{"compound": "Au adatom on free-standing 1L 1H-WS2 with a V_W + 3V_S defect complex of adjacent sites, cut from the upper face", "system": "as adsorbed, bottom-side approach", "method": "r2SCAN+rVV10", "shortest Au-S distance [Å]": 2.64}